Simulation summary

crystal	space group	case	theory	density of states within about 0.4 eV of the Fermi level [states/eV per atom]	spin polarisation near the Fermi level [%]	net spin moment of the cell [μB]	largest spin moment on one atom [μB]
Co$_7$Ge	No. 25	neutral Ge vacancy (V$_{Ge}$), supercell of 32 atoms	r2SCAN	0.827	-65.23	49.1	1.946